Crystal & Symmetry & Method & Largest atomic moment [μB] & Magnetisation [T] & Lead of parallel spins over the best other order [meV per magnetic atom] \\
\hline
hexagonal LiBa$_{3}$RuIrO$_{9}$ & P6$_{3}$mc & hybrid DFT (HSE06) & 1.41 & 0.00 & -63 \\